GaN, layered hexagonal, buckling suppressed by constraint, cation-site dopants Mg (4.17%) and Zr (4.17%), zero pressure, one Ga44Mg2Zr2N48 SQS | r²SCAN+rVV10 | N effective coordination number: 3.6 | average bond distance of N to its bonded neighbors: 1.955 angstrom
Ni on the Si site at the (101) twin boundary in MnP-type NiSi, 0.99 solute atoms/nm² | r2SCAN (remark: not checked against measurements; a lower structure may exist) | most-stable-site segregation energy, bulk NiSi same-site reference, negative when bound: -0.28 eV
quartz (SiO2) (#154), H interstitial, charge 0, spin 1/2, about C2 symmetry, nucleus: Si with 4 O at 1.61 Å, 3.62 Å from the atom with the most spin, mean of 2 alike | r²SCAN on HSE06 geometries (remark: this charge is never the stable one; the isotropic part lacks core polarization) | ²⁹Si a_iso: -3.04 MHz | axial spin-dipolar term b of the ²⁹Si A-tensor (A∥ = a_iso + 2b): -0.46 MHz
polar Pca2₁ phase of ZrO2 with 6.25 cat.% Ti, -2% biaxial strain relative to the polar phase's (111) plane, lowest-energy orientation for this phase, one Zr30Ti2O64 SQS cell | PBEsol (remark: not checked against measurements) | relative energy with respect to the ferroelectric Pca2_1 film: -0.4 meV per formula unit
NH2/NH-terminated amorphous Si3N4 (4.3 NH2/nm², 4.3 NH/nm²), reaction [CHO2]* + Ru(tmm)(CO)3 → [CHO2]Ru(tmm)(CO)2* + CO (Ru(tmm)(CO)3 = tricarbonyl(trimethylenemethane)ruthenium) at a full inhibitor layer of HCOOH (bound by HCOOH + NH2* → CHO2* + NH3; 4.3 per nm²), less one molecule per cell,, 1.16 nm² surface unit cell | ωB97M-V//r²SCAN+rVV10 (remark: not checked against measurements; its edge-sharing tetrahedra may be unusually reactive; one patch of a glass that a learned potential made; the slab has a lower form) | apparent barrier (transition state vs. separated reactants): 0.90 eV | activation barrier from the adsorbed state: 1.59 eV | ΔEr for forming the adsorbed products from the non-interacting reactants: 0.27 eV | reaction energy from the separated reactants to the separated products: 0.52 eV
H interstitial in 2:1:1 (In:Ga:Zn) amorphous In-Ga-Zn oxide, 171-atom cell, configuration 7 | HISS + transition-state theory with r²SCAN prefactors (remark: a learned potential made the glass; the activation energy is too high, to judge by measurements) | log10 of the defect diffusion coefficient in cm²/s for charge state +1 at 100 °C: -17.7 | log10 of the defect diffusion coefficient in cm²/s for charge state +1 at 200 °C: -14.2 | log10 of the defect diffusion coefficient in cm²/s for charge state +1 at 300 °C: -11.9 | log10 of the defect diffusion coefficient in cm²/s for charge state +1 at 400 °C: -10.3
gas-phase ion-pair dissociation e⁻ + IrOCl3 → IrCl3⁺ + O⁻ + e⁻ | CCSD(T)//ωB97X-D3(BJ) (remark: not checked against measurements; some of this molecule's thresholds have a large triples correction; a ground state's spin is unsure) | thermochemical reaction threshold ΔE(0 K): 12.00 eV
2H-WSe2 (#194), complex formed by a N substitutional on Se and a H interstitial, 2H polytype, at the measured lattice, charge 0, C3v symmetry, local vibrational mode: the highest of 5, mainly a stretch of N-H | r2SCAN | anharmonic fundamental frequency in the independent-mode approximation: 3305 cm⁻¹ | anharmonic first-overtone frequency: 6451 cm⁻¹ | anharmonically corrected fundamental band position after H-to-D exchange: 2450 cm⁻¹ | frequency ratio r = ω_H/ωD including anharmonicity: 1.349 | relative anharmonic shift from the harmonic wavenumber: -4.5 %
adsorbate-free monoclinic ZrO2(-111) surface, ordered monolayer of the sulfonic acid C8H18O3S (R-SO3H → RSO3* + H*, R = octyl, H* on a surface anion), 2.25 × 10¹⁴ molecules/cm², 1 per cell | BEEF-vdW on rev-vdW-DF2 geometries (remark: not checked against measurements) | SAM formation energy per molecule vs the unfunctionalized surface and gas-phase precursor (negative if exothermic): -3.01 eV
Σ9 (221)[1-10] symmetric tilt grain boundary in bcc W | r2SCAN (remark: this method missed its lab check) | grain-boundary energy γGB: 2.921 J m⁻² | V_exc per unit area: 0.24 angstrom
o-HfO2 (#29), Hf monovacancy, μ_tot(q = -1) = 1 μB, μ_tot(q = -2) = 0 μB | r²SCAN + one-dimensional multiphonon theory with HSE06 coupling (remark: from an extrapolated curve; near or past the s-wave limit, so it only shows fast capture; such values missed their lab check badly, and real capture can be far faster) | σp (direct multiphonon, 300 K, q = -2): 4.8e-13 cm²
Be-doped, O-deficient tetragonal Hf0.5Zr0.5O2 (P42/nmc) with Be on 3.12% of cation sites and compensating vacancies on 1.56% of O sites, +2% biaxial strain relative to the polar phase's (001) plane, lowest-energy orientation for this phase, one Zr16Hf15BeO63 SQS cell | r2SCAN (remark: not checked against measurements; the tetragonal cell is distorted, and is tetragonal only on average) | shortest axis of the pseudocubic unit cell: 5.125 angstrom | intermediate pseudo-cubic cell parameter: 5.150 angstrom | length of the longest pseudocubic cell edge: 5.366 angstrom